triclinic sodium dimolybdate in P-1, No. 2
functional: r2SCAN meta-GGA
formation energy: -2.18 eV atom⁻¹
experimental value: Na2Mo2O7 (orthorhombic, Cmce): formation enthalpy = -2361 kJ/mol, or -2.2246 eV/atom (298 K)